Zr2S2SeTe [#6], 2D sheet, 2-layer slab by PBE+D3(BJ) → cleavage energy 0.45 J/m²
Si5C [Imm2] by PET-OMat-S (machine-learned potential) → volume 16.5 Å³ per atom
purple gold (AuAl2), (111) facet, 13.9-Å-thick slab by WC → density of states within about 0.2 eV of the Fermi level 0.430 states/eV per atom
GaInSeTe [#156] by HSE06 → computed widest gap near the Fermi level 0.824 eV, computed gap between filled and empty levels 0.824 eV
Pt3Se5S [#146] by LDA (remark: doubtful: it includes the strain energy of another functional's geometry) → formation energy -0.43 eV per atom
NbPS(001) [#71], 12.0-Å-thick slab by LDA → work function 5.43 eV
HfGeSi4N8 [Pm] by PBEsol → hole mass (harmonic mean over directions) 1.267 m_e
MgAg [R-3m], (10-10) surface, 3.5 Å film by PET-OMAD-S (machine-learned potential) → surface energy 0.90 J/m²
NbTaS3Se [#156], Sc_Ta center, substituted fraction x = 1/4 by PBE+D3(BJ) → density of states within about 0.4 eV of the Fermi level 0.589 states/eV per atom
potarite (HgPd) [#123], (110) facet, 10.6-Å-thick slab by LDA → density of states within about 0.2 eV of the Fermi level 0.348 states/eV per atom
ordered InSe0.5S0.5 [#160], 2D sheet, 4-layer slab by r²SCAN+D4 (remark: doubtful) → ionization energy 6.11 eV
FeNi(11-20) [#166], 7.6-Å-thick slab by r2SCAN → work function 4.18 eV
NaCs2AsO4 [#11], neutral V_Na center, supercell of 32 atoms by PBEsol → computed widest gap near the Fermi level 3.801 eV, computed gap between filled and empty levels 0.000 eV
AlInCu, (110) thin film, around 9 angstroms thick, outermost indium swapped out for gallium by PBE (remark: doubtful) → density of states within about 0.2 eV of the Fermi level 0.501 states/eV per atom
NaMnP [P4/nmm], (100) surface, 7.4 Å film by r2SCAN → magnetic moment 0.91 μB per atom
AlGa2SbAs2(100) [#44], 6.2-Å-thick slab by RPBE (remark: doubtful) → work function 4.57 eV
ordered Bi2S2.5Te0.5 [#12] by LDA → hole mass (harmonic mean over directions) 0.327 m_e
SnHfSi2O8 [#119], Ga_Si center (site 1 of 2), substituted fraction x = 1/6 by PBEsol → substitution energy 5.46 eV
ZrSiC2 [R3m] by SevenNet-l3i5 (machine-learned potential) → lowest optical phonon at the zone centre (negative if imaginary) 148.3 cm⁻¹
Zn3CdSeSTe2 [#8], Br_S center, substituted fraction x = 1/4 by PBE → substitution energy 0.84 eV
ordered Zr0.5Ti0.5Si(010) [#11], 7.4-Å-thick slab by rVV10 → work function 3.93 eV
In5NAs4 [R3m], (11-20) surface, 4.2 Å film by PET-MAD-S 1.6 (machine-learned potential) → surface energy 0.37 J/m²
AlB2N3 [#8], neutral V_N center (next to 1 B), supercell of 30 atoms by rSCAN (remark: doubtful) → computed widest gap near the Fermi level 1.010 eV
scheelite-type PbWO4 [I41/a], (001) surface, 11.6 Å film by LDA → ionization energy 7.13 eV